{"formula": "monoclinic Ga₂ZnTeSe₃", "sg": "No. 10", "xc": "a photodiode's simulation (drift-diffusion, with HSE06's gap and carriers and r2SCAN+rVV10's spectrum)", "PD bandwidth [GHz]": 3.04, "efficiency-bandwidth product [GHz]": 0.85, "saturation current density J_sat [A/cm²]": 683.6, "quantum efficiency under 980 nm illumination [%]": 28}
{"formula": "Ca6ZrO8", "sg": "Fm-3m", "case": "(210) surface", "xc": "r²SCAN", "surface energy per unit area [J m-2]": 1.31}